Calculated properties

We ran r²SCAN+rVV10 on C8H6BrN3O2 in P-1 and found that its electron effective mass m* is 4.40 m_e. When Rb2PaOs3O12 in #5 is calculated with r²SCAN, the electronic density of states N(E_F) with SO coupling is 0.31 per eV per atom. We ran r²SCAN on CaFe2Al in #51 and found that its mean Bader atomic volume of calcium is 14.3 Å^3, its mean Bader atomic volume of iron is 17.4 Å^3 and its mean Bader atomic volume of aluminum is 24.2 Å^3. We ran r²SCAN on CaSiF6 in #225 and found that its dE_g/dP is 60.5 meV/GPa, its computed band-gap deformation potential dE_g/d ln V is -4.24 eV, its computed direct band gap deformation potential ∂E_g,dir/∂ln V is -4.24 eV and its K is 70.1 GPa. We ran r²SCAN+U shifted to the HSE06 gap on MgCo2V2O8 in #12 and found that its direct absorption edge (α = 1 μm⁻¹) is 3.74 eV, its computed absorption edge offset above E_g is 0.07 eV, its direct absorption edge (α = 10 μm⁻¹) is 3.86 eV, its α_dir(589 nm) is 0.00 per μm and its ideal PCE at 0.5 μm absorber thickness (direct transitions only) is 0.4 %. We ran r²SCAN+rVV10 on C2H4LiNaO5 in #2 and found that its Bader partial charge averaged over Na sites is 0.89 e, its Bader partial charge averaged over Li sites is 0.90 e, its Bader partial charge averaged over H sites is 0.34 e, its Bader partial charge averaged over C sites is 1.73 e and its Bader partial charge averaged over O sites is -1.32 e. When Ti4C3N in #166 is calculated with r²SCAN, the interband part of Im ε(ω) at a photon energy of 3 eV is 16 and the interband part of Im ε(ω) at a photon energy of 5 eV is 11. We ran r²SCAN on KTlGeO4 in #11 and found that its Ge 4s orbital occupancy per atom is 0.6, its occupied Ge 4s band center relative to the valence band maximum is -6.15 eV, its Ge 4p orbital occupancy per atom is 1.0, its occupied Ge 4p band center relative to the valence band maximum is -3.36 eV, its O 2p orbital occupancy per atom is 5.0 and its occupied O 2p band center relative to the valence band maximum is -1.86 eV.